Calculated properties

Within r2SCAN+rVV10, melt-quenched amorphous CH (atomic ratio C:H = 73:27, ρ = 2.521 g/cm³) (remark: a learned potential made the glass) is found to have an elastic modulus of 393.070 GPa, an average number of nearest neighbors per atom of 3.547, an average bond length of 1.495 angstrom, a formation energy E_f of 0.370 eV atom⁻¹ and a calculated pressure of 15.840 GPa.
melt-quenched amorphous BCNH (atomic ratio B:C:N:H = 60:17:15:8, ρ = 2.468 g/cm³) was studied in r2SCAN+rVV10 (remark: a learned potential made the glass), where its elastic modulus equals 339.282 GPa, its average number of nearest neighbors per atom equals 4.312, its average bond length equals 1.645 angstrom, its formation energy E_f equals -0.097 eV atom⁻¹ and its calculated pressure equals 3.854 GPa.
Within r2SCAN+rVV10, Si0.33C0.61H0.06 glass (2.788 g/cc) (remark: a learned potential made the glass) is found to have an elastic modulus of 300.161 GPa, an average bond length of 1.808 angstrom, a formation energy E_f of 0.357 eV atom⁻¹ and a calculated pressure of -1.797 GPa.
Within r2SCAN+rVV10, melt-quenched amorphous Si0.65N0.18O0.09C0.08 (ρ = 2.671 g/cm³) (remark: a learned potential made the glass) is found to have an elastic modulus of 159.510 GPa, an average bond length of 2.031 angstrom, a formation energy E_f of -0.500 eV atom⁻¹ and a calculated pressure of -0.522 GPa.
melt-quenched amorphous SiNH (atomic ratio Si:N:H = 43:29:28, ρ = 2.331 g/cm³) was studied in r2SCAN+rVV10 (remark: a learned potential made the glass), where its elastic modulus equals 117.324 GPa, its average number of nearest neighbors per atom equals 3.590, its average bond length equals 1.904 angstrom, its formation energy E_f equals -0.476 eV atom⁻¹ and its calculated pressure equals 1.921 GPa.
Within r2SCAN+rVV10, amorphous C59H32Si9 at 2.151 g/cm³ (remark: a learned potential made the glass) is found to have an elastic modulus of 170.078 GPa, an average number of nearest neighbors per atom of 3.516, an average bond length of 1.618 angstrom, a formation energy E_f of 0.247 eV atom⁻¹ and a calculated pressure of 6.302 GPa.
Within r2SCAN+rVV10, melt-quenched amorphous BCH (atomic ratio B:C:H = 10:64:26, ρ = 2.076 g/cm³) (remark: a learned potential made the glass) is found to have an elastic modulus of 210.491 GPa, an average number of nearest neighbors per atom of 3.375, an average bond length of 1.491 angstrom, a formation energy E_f of 0.286 eV atom⁻¹ and a calculated pressure of 5.357 GPa.
Si0.6C0.19H0.21 glass (2.053 g/cc) was studied in r2SCAN+rVV10 (remark: a learned potential made the glass), where its elastic modulus equals 94.242 GPa, its average bond length equals 2.153 angstrom, its formation energy E_f equals 0.214 eV atom⁻¹ and its calculated pressure equals -2.628 GPa.